compound	symmetry	functional	incompressibility [GPa]
orthorhombic ordered Mg0.25Cd0.25Zn0.5S	Amm2	PET-OMat-S (machine-learned potential)	61